Computed values

r2SCAN+rVV10 gives rhombohedral Ac2BrRh [R-3m] an enthalpy of formation of -1.30 eV/atom.